Calculated properties

crystal  symmetry  system  method  energy of substitution [eV]
MgGeP2  I-42d  Sb substituting for Ge, 1 in 8  LDA  1.69